With r2SCAN+rVV10 shifted to the HSE06 gap, we obtain for Na2O2·8H2O in C2/c an onset of direct absorption at 1 per μm of 5.75 eV, a calculated onset above band gap of 0.14 eV, an onset of direct absorption at 10 per μm of 7.94 eV, a direct absorption at 589 nm of 0.00 per μm and an efficiency of an ideal solar cell 0.5 μm thick by direct absorption of 0.0 %.